First-principles data

| compound | case | method | remark | relative electronic energy of the pre-reactive complex (separated reactants set to zero) [kJ/mol] | electronic energy of the first transition state (Si-F bond formation) relative to the separated reactants [kJ/mol] | E_el(adduct intermediate) − E_el(separated reactants) [kJ/mol] | electronic energy of TS2 (Si-O bond cleavage and H transfer) relative to the separated reactants [kJ/mol] | product complex (PC) electronic energy relative to infinitely separated reactants [kJ/mol] |
|---|---|---|---|---|---|---|---|---|
| F⁻ attack on Si(OH)3-OH with Si–O bond breaking in aqueous medium | 2 extra explicit H2O, [etchant] = 1 M, associative pathway | ωB97M-V/SMD//B3LYP-D4 | this method missed its lab check | -68.2 | -41.3 | -58.4 | -0.5 | -44.6 |